Within DFT (r2SCAN), ZrPdCa2O6 in Pmma is found to have a density of 5.20 g/cm³, an energy above competing phases of 43 meV/atom and a cohesive energy of 5.70 eV/atom.
Al4W2Si in C2/m was studied in DFT (r2SCAN), where its density equals 8.16 g/cm³, its energy above competing phases equals 26 meV/atom and its cohesive energy equals 5.19 eV/atom.
Within DFT (r2SCAN), Ni4Co3V in I4/mmm is found to have a density of 8.85 g/cm³, an energy above competing phases of 90 meV/atom, a cohesive energy of 4.72 eV/atom and a states at Fermi level of 0.67 per eV per atom.
Within DFT (r2SCAN), Lu2MoO5 in P4/m is found to have a density of 8.69 g/cm³, an energy above competing phases of 37 meV/atom and a cohesive energy of 6.75 eV/atom.
Within r²SCAN+rVV10, InAlSe2S in Cc is found to have a density of 4.22 g/cm³ and a cohesive energy of 3.85 eV/atom.
Within DFT (PBEsol), YFeSi in Pnma is found to have a density of 5.96 g/cm³, an energy above competing phases of 76 meV/atom and a states at Fermi level of 1.06 per eV per atom.
Bi2Ba4Te in I-42d was studied in DFT (r2SCAN), where its density equals 6.05 g/cm³, its energy above competing phases equals -35 meV/atom and its cohesive energy equals 3.62 eV/atom.
Within r²SCAN+U+rVV10, Cu2O(SeO3) in Cc is found to have a density of 5.27 g/cm³.